## CH2CHCHCHCHCHCC(ads) → CHCHCHCC(ads) + CH2CHCH(ads) on Cu(111)
RPBE//rev-vdW-DF2 results
activation barrier relative to the adsorbed reactant: 1.91 eV